A Ta atom occupying a Cu lattice site (site 2 of 2) in kesterite Cu2ZnGeTe4 (1 in 8) was studied in LDA (remark: doubtful), where its total magnetic moment per cell equals 0.210 Bohr magnetons and its largest on-site spin moment equals 0.033 Bohr magnetons.

A Hf atom occupying a Cu lattice site in Au3Cu [Pm-3m, No. 221] (1 in 8) was studied in PBEsol, where its D(E) averaged from about 0.4 eV below to about 0.4 eV above E_F equals 0.369 states/eV per atom.

Zn4Te3Se [I4mm, No. 107] was studied in rVV10, where its directionally averaged hole effective mass (harmonic mean) equals 0.260 m₀, its Voigt–Reuss–Hill shear modulus equals 13.81 GPa, its VRH-averaged elastic modulus E equals 34.83 GPa, its largest normal-mode wavenumber at the simulation cell's Brillouin-zone center equals 211.2 cm⁻¹, its formation energy referenced to the P4/nmm phases of ZnTe and ZnSe equals 5.375 meV atom⁻¹ and its ν (Hill average) equals 0.261.

Ni5CuAl4 [P4/mmm] was studied in r2SCAN, where its theoretical band gap equals 0.00 eV.